{"compound": "LaAgPb2 (100) surface", "space_group": "P4/mmm, No. 123", "method": "r2SCAN", "surface energy per unit area [J m-2]": 0.67}
{"compound": "Zr3WRe5 (10-17) surface", "space_group": "R-3m, No. 166", "method": "r2SCAN", "surface energy per unit area [J m-2]": 3.05}
{"compound": "LiBiSeI2 (0001) surface", "space_group": "P3m1, No. 156", "system": "alternative slab cut", "method": "r2SCAN+D4", "remark": "may be polar", "surface energy per unit area [J m-2]": 0.22}
{"compound": "Mg8Rh5 (311) surface", "space_group": "Fd-3m, No. 227", "method": "r2SCAN", "surface energy per unit area [J m-2]": 1.31}